According to HSE06 on r2SCAN geometries, an In atom (neighbours O at 2.09, 2.09, 2.10 and 2.24 Å; nearest metal Ga at 3.09 Å; 1.73 Å from the defect) at an O vacancy (charge +1; the missing O was bonded to 1 In and 2 Ga; nearest metals In at 1.7 Å, Ga at 1.8 Å, Ga at 2.3 Å, Ga at 3.2 Å and Ga at 3.6 Å) in amorphous InGaZnO$_4$ with a low mass density of 4.75 g cm⁻³ (remark: not checked against measurements; a learned potential made the glass; this method's Ga and In couplings were 30 to 70% too small in two measured radicals; the isotropic part lacks core polarization; this form is never the stable one in HSE06) has an isotropic hyperfine interaction with the indium-115 nucleus of 1819 MHz, an A$_{min}$(¹¹⁵In) (hyperfine principal value of smallest magnitude) of 1765 MHz, a principal hyperfine parameter A$_{ii}$ of ¹¹⁵In (second largest in magnitude) of 1768 MHz and a principal ¹¹⁵In hyperfine coupling constant of greatest magnitude of 1925 MHz.